Simulation summary

rev-vdW-DF2//r2SCAN+rVV10 predicts that the reaction Hf(NMe2)4 → C8H23HfN4* + H* (by C-H scission; Hf(NMe2)4 = tetrakis(dimethylamido)hafnium) at a full inhibitor layer of acetylacetone (enol) (bound by Hacac → C5H7O2* + ½ H2; 3.3 per nm²) on clean molybdenum (110) surface (slab cell with a surface area of 1.54 nm²) (remark: not checked against measurements; a product has no bond to the surface, and might desorb) has a ΔE, separated reactants → adsorbed products of 0.50 eV.
rev-vdW-DF2 gives the band of the antisymmetric deformation of CH3 bonded to Si (2 modes per cell) at the reacting site after the step O-H* + SiMe2(NMe2)2 → O-SiMe(NMe2)2* + CH4 on a-SiO₂ with 4.1 surface OH sites per nm² (A_cell = 1.5 nm²) (remark: such values missed their lab check in r2SCAN+rVV10; one small patch, and a learned potential made the glass; the product may have lower forms) an ω_harm (intensity-weighted mean) of 1403 cm^-1.
transition-state theory on optB88-vdW//r2SCAN+rVV10 gives the reaction C5H7O2* + H* → Hacac at a full inhibitor layer of acetylacetone (enol) (bound by Hacac + OH* → C5H7O2* + H2O; 3.1 per nm²) on a-Ta₂O₅ slab with 4.7 surface OH per nm² (slab cell with a surface area of 1.27 nm²) (remark: r2SCAN+rVV10 missed its lab check on layers' densities and losses; a higher saddle may lie on the way; one patch of a glass that a learned potential made; other bonds change too; the loss may only thin the layer; the slab has a lower form) a log₁₀ of the net reaction rate per surface site (s⁻¹) at 150 °C, side reactions ignored of -0.5, a log₁₀ of the net reaction rate per surface site (s⁻¹) at 250 °C, side reactions ignored of 2.2, a log₁₀ of the net reaction rate per surface site (s⁻¹) at 350 °C, side reactions ignored of 4.1 and a log₁₀ of the net reaction rate per surface site (s⁻¹) at 450 °C, side reactions ignored of 5.4.
PBE0-D3(BJ)//ωB97X-D3(BJ) predicts that the gas-phase ion-pair formation e⁻ + AsHPh → AsH⁻ + Ph⁺ + e⁻ (remark: not checked against measurements) has a thermochemical threshold at 0 K of 10.30 eV.
r2SCAN meta-GGA predicts that Ar bound to the Cu vacancy in CuAl₂ [I4/mcm, tetragonal] (Ar next to 11 Al and 3 Cu, one Al atom moved from its own site to a site of Cu, including the vacancy's formation, Ar taken from Ar gas, removed Cu referred to the pure element) (remark: not checked against measurements) has an energy of solution ΔE_sol (ZPE not included) of 5.66 eV and a ZPE-corrected solution energy of 5.70 eV.
HSE06 on r2SCAN+rVV10 geometries predicts that NaCl-type AlN with 4.17% Mg and 4.17% Zr substitution on the cation sublattice (zero stress, one Al₄₄Mg₂Zr₂N₄₈ special quasirandom structure (SQS)) (remark: the same calculation in r2SCAN+rVV10 missed its lab check) has an E − E_wz of 263.5 meV per formula unit.
RPBE//r2SCAN+rVV10 predicts that the reaction H* + H* → H2(g) (recombinative desorption) at an atom of a step's edge and the lower terrace's nearest (C-H and Si-H) on 4H-SiC(0001) with bilayer steps and an adsorbed H layer (lateral cell area of 2.62 nm²) (remark: r2SCAN+rVV10 missed its lab check on barriers) has an activation barrier of 3.69 eV and a reverse barrier height with respect to the products in their adsorbed state of 0.35 eV.
r2SCAN+rVV10//rev-vdW-DF2 predicts that SiBrN(CH₃)₂ on the Si-terminated (10-12) surface of NbSi₂ (remark: the same calculation in rev-vdW-DF2 missed its lab check) has an E_form relative to CH₄, NH₃, SiH₄, HBr and H₂ gases of -0.63 eV.
scalar-relativistic CCSD(T) gives an isolated neutral Co–Te atom pair (classical trajectories on the repulsive branch of the lowest potential curve found, at the stated c.m. energy) (remark: not checked against measurements; less sure, as one determinant describes the pair poorly) a cross section for momentum transfer at an energy of 100 eV of 4.39 Å².
PBEsol (partly with r2SCAN force constants) + T-matrix and Boltzmann transport gives H at the N position (H(N)) in beta-Si₃N₄ (2c (on the threefold axis) N site, neutral, H relaxed off the site, 1e20 defects/cm³, 300 K, relaxation-time approximation) (remark: the same calculation in r2SCAN missed its lab check; this method makes the pure crystal's conductivity far too high; rough, as an atom is too loosely held to be harmonic) a phonon frequency at 50% cumulative lattice thermal conductivity of 3.9 THz and a phonon mean free path at 50% cumulative thermal conductivity of 72 nm.
ωB97X-D3(BJ) gives gaseous BMeF⁺ (singlet, cation of: fluoro(methyl)boron) a distance between the boron and carbon atoms of 1.488 Å, a distance between the boron and fluorine atoms of 1.231 Å and a θ_C-B-F of 180 °.
ωB97M-V//PBE0-D3(BJ) predicts that the gas-phase reaction AsH2(NiPr2) → AsH + HNiPr2 (remark: not checked against measurements) has a ΔH_rxn at 298 K of 108.7 kJ/mol, a reaction Gibbs free energy at 298 K and 1 bar of 61 kJ/mol, a reaction Gibbs free energy at 500 K and 1 bar of 28 kJ/mol and a reaction Gibbs free energy at 700 K and 1 bar of -3 kJ/mol.
r2SCAN+rVV10 predicts that dual cation-doped m-HfO₂ (P21/c) with Y on 3.12% and Sc on 3.12% of cation sites and charge-compensating vacancies on 1.56% of O sites (zero stress, one Hf₃₀YScO₆₃ special quasirandom structure (SQS)) (remark: not checked against measurements) has a mean optical dielectric constant of 4.53.
r2SCAN meta-GGA gives the coherent (111) twin boundary in Pt [Fm-3m, cubic] (in-plane biaxial strain of −2% (negative = compressive)) (remark: rough) an excess volume per unit fault area, ΔV/A of 0.04 Å.
r2SCAN+rVV10 predicts that ZrO₂:(Ta,N) in the polar Pca2₁ phase, 3.12% cation-site Ta and 1.56% anion-site N (mechanically free, single SQS configuration Zr₃₁TaO₆₃N, uniform polarization flip, spacer layers turn polar and polar layers turn into spacers) (remark: the band's highest image may be no saddle; another path to the same state is lower) has a transition-state cell volume normalized per cation site of 36.63 Å3 and a theoretical band gap (at the transition state) of 4.29 eV.
CCSD(T)//ωB97X-D3(BJ) predicts that the gas-phase dissociative ionization e⁻ + PH(NMe2) → PH⁺ + NMe2 + 2 e⁻ (remark: not checked against measurements) has a thermochemical threshold at 0 K of 13.03 eV.
HSE06 on r2SCAN+rVV10 geometries predicts that HfO₂, o-phase, Pbca, antipolar (epitaxial constraint: polar phase (011), biaxial strain -1%, orientation chosen by lowest energy for this phase) (remark: not checked against measurements) has a shift of the highest occupied level from its position in the polar Pca2_1 film, using anion alignment of -0.14 eV and a conduction band edge relative to that of the polar Pca21 film, with levels aligned at the anions of -0.20 eV.
r2SCAN meta-GGA gives a Zn atom (neighbours O at 1.88, 1.98, 1.98 and 2.05 Å; H at 1.75 Å; nearest metal In at 2.91 Å; 1.75 Å from the defect) at interstitial H (charge 0; as H on metal; nearest metals Zn at 1.7 Å, In at 2.1 Å, In at 3.0 Å, In at 3.1 Å and In at 3.2 Å) in a-In-Zn-O (cation ratio In:Zn = 5:1) (remark: a learned potential made the glass; the structure isn't a minimum in HSE06; the isotropic part lacks core polarization; this form is never the stable one in HSE06) a Fermi contact term a_iso for ⁶⁷Zn of -72.4 MHz, a ⁶⁷Zn hyperfine principal value (smallest in magnitude) of -58.5 MHz, an intermediate-magnitude principal value of the ⁶⁷Zn hyperfine tensor of -65.1 MHz and a ⁶⁷Zn HFC tensor principal value of greatest magnitude of -93.6 MHz.
ωB97M-V/SMD//B3LYP-D4 gives the aqueous cleavage of the Si-Si bond of SiH3-SiH3 (a cluster model of silicon) by H3PO4 (3 further explicit waters, etchant at 1 mol/L, direct path with no adduct) (remark: this method missed its lab check; the change with temperature is unreliable) an overall free-energy barrier ΔG‡ (80 °C, largest climb from the reactants or any earlier minimum) of 142.2 kJ/mol, a log10(k_Eyring/s⁻¹) per bond at 80 °C with 1 mol/L etchant of -8.2, an overall free-energy barrier ΔG‡ (160 °C, largest climb from the reactants or any earlier minimum) of 156.4 kJ/mol and a log10(k_Eyring/s⁻¹) per bond at 160 °C with 1 mol/L etchant of -5.9.
DFT-LDA gives GaN in the B4 (wurtzite) structure (-2% biaxial strain in the (0001) plane of the film) (remark: not checked against measurements) an a of 3.090 Å and a lattice parameter c of 5.192 Å.
HSE06 (partly with r2SCAN force constants) + T-matrix gives the O interstitial (Oᵢ) in wurtzite AlN [P6₃mc, hexagonal] (charge state +1, 1 unpaired electron) (remark: not checked against measurements; the defect's scattering is probably a little low; a weak resonance can come from the cell's size; leaves out scattering by the defect's spin or reorientation) a resonant frequency of phonon–defect scattering of 5.7 THz.
ωB97M-V/C-PCM//B3LYP-D4 with no outer waters and a literature proton hydration energy predicts that [TaO(OH)₃(H₂O)₂](aq) + H₂NSO₃⁻(aq) + H⁺(aq) ⇌ [Ta(H₂NSO₃)(OH)₄(H₂O)](aq) + H₂O (ligand, in any protonation state: sulfamate) (remark: not checked against measurements, and ωB97M-V/SMD's mean absolute error on binding constants is 8.1 log units) has a log10 equilibrium constant (25 °C) of 5.8.
HSE06 hybrid DFT predicts that interstitial O in amorphous In-Ga-Zn oxide (In:Ga:Zn = 1:4:1) (at a site where it rests at charge 0 as a peroxide ion, with O bonded to Ga at 1.96 Å, In at 2.28 Å, and O bonded to Ga at 1.97 Å, Ga at 2.11 Å) (remark: a learned potential made the glass; not checked against measurements, and a related check on crystals missed; a single hole may be bound too weakly; one site in one model) has an effective correlation energy U_eff of -1.32 eV.
r2SCAN+rVV10 gives the nonpolar orthorhombic Pbcn polymorph of Hf₀.₅Zr₀.₅O₂ at an Ti cation fraction of 18.8% (zero stress, one Hf₁₃Zr₁₃Ti₆O₆₄ special quasirandom structure (SQS)) (remark: not checked against measurements) a pseudocubic short-axis length of 4.884 Å, a second-longest pseudocubic lattice parameter of 5.139 Å and a longest cell edge in the pseudocubic setting of 5.643 Å.
LAK on r2SCAN geometries gives a Ga atom (bonded to 4 O; 3.20 Å from the defect) at an O vacancy holding one H (charge -1; as H on metal; the missing O was bonded to 1 In, 1 Ga and 1 Zn; nearest metals Zn at 1.6 Å, Ga at 2.0 Å, In at 2.5 Å, Ga at 3.2 Å and Zn at 3.7 Å) in low-density a-InGaZnO₄ (ρ = 4.75 g/cm³) (remark: such values missed their lab check; a learned potential made the glass; metals trap two of the electrons, and in HSE06 such forms are almost never as stable as charge +1) a nuclear quadrupole coupling constant C_Q of ⁷¹Ga of 14.5 MHz.
a collision-limit estimate on r2SCAN-D4//PBE0-D3(BJ) predicts that the gas-phase reaction InMe2I → InMeI + Me (remark: not checked against measurements) has a log₁₀ of the upper-bound high-pressure-limit rate coefficient in s⁻¹ at 200 °C of -7.1, a log₁₀ of the upper-bound high-pressure-limit rate coefficient in s⁻¹ at 300 °C of -2.6 and a log₁₀ of the upper-bound high-pressure-limit rate coefficient in s⁻¹ at 400 °C of 0.5.
scalar-relativistic r2SCAN predicts that an isolated neutral N–Ca atom pair (head-on approach along the lowest potential curve found, at the stated c.m. energy) (remark: not checked against measurements) has a distance of closest approach at 1 eV of 1.432 Å, a distance of closest approach at 3 eV of 1.333 Å, a distance of closest approach at 10 eV of 1.145 Å, a distance of closest approach at 30 eV of 0.947 Å, a distance of closest approach at 100 eV of 0.736 Å and a distance of closest approach at 1000 eV of 0.3381 Å.
r2SCAN+rVV10 gives tetragonal (P42/nmc) ZrO2 with Sr on 3.12% of the cation sites and Ta on 6.25% of the cation sites (stress-free, one quasi-random Zr29Ta2SrO64 cell) a theoretical density of 6.323 g cm⁻³ and an effective polar phonon frequency of 208 cm^-1.
PBEsol on r2SCAN+rVV10 geometries predicts that perovskite (SrTiO₃)_4 containing 1 substitutional Ba at Sr positions ((111) film at 0% biaxial strain, space group Pm, pseudocubic axes a ≤ b ≤ c) (remark: this method missed its lab check; for one orientation of the dopants) has an a-axis high-frequency permittivity ε_∞ of 6.22, an electronic dielectric constant ε_∞ along b of 6.14 and a clamped-ion dielectric constant in the c direction of 6.14.
r2SCAN+rVV10//rev-vdW-DF2 predicts that the reaction CHC* → CH* + C* on Ru(0001) precovered with 3.9 CN per nm² (1.02 nm² cell) (remark: not checked against measurements) has a reaction energy with each species adsorbed separately of -0.20 eV.
r2SCAN meta-GGA gives a Zn atom (bonded to 4 O; to 5 O without the defect; 2.48 Å from the defect) at interstitial H (charge -1; as H on metal; nearest metals Ga at 1.6 Å, Ga at 2.4 Å, Zn at 2.5 Å, Zn at 3.0 Å and In at 3.5 Å) in amorphous oxide with a metal composition of In:Ga:Zn = 2:2:1 (remark: not checked against measurements; a learned potential made the glass; usually not the lowest form at this charge; includes a lasting rearrangement of the glass; without the cell's charged background, about 0.2 eV higher per unit of positive charge; with the core hole its sign may differ) an initial-state ΔBE(Zn 1s) vs. the Zn mean in the defect-free film of 0.12 eV and an initial-state Zn 1s core-level binding energy shift relative to the same atom in the defect-free structure of -0.24 eV.
CCSD(T)//ωB97X-D3(BJ) predicts that the gas-phase reaction e + IrS → Ir⁺ + S + 2e (remark: not checked against measurements; a large triples correction; includes a large, rough spin-orbit shift; a ground state's spin is unsure) has a thermochemical threshold at 0 K of 12.89 eV.